First-principles data

Calculations on Sc on W's site in Sc2WO6 (space group P42/mnm) with r²SCAN with HSE06 band edges (remark: further charges may be stable) yield a unpaired electrons (charge -2) of 1 and a unpaired electrons (charge -3) of 0.00.
Calculations on antisite Hg on the Al sublattice (Hg_Al) in AgHg₂AlS₄ (space group I4̄2m) with r²SCAN with HSE06 band edges yield a unpaired electrons (charge +1) of 0.00, a unpaired electrons (charge 0) of 1 and a unpaired electrons (charge -1) of 0.00.